DFT results

polar orthorhombic (Pca21) HfO2 with Sm on 6.25% of the cation sites and compensating vacancies on 1.56% of the O sites, stress-free, one quasi-random Hf30Sm2O63 cell, uniform polarization reversal through the tetragonal structure / r²SCAN+rVV10 (remark: the tetragonal structure is distorted; 4f levels left out) / volume per cation site (at the transition state): 33.69 Å³ / theoretical band gap (at the transition state): 4.26 eV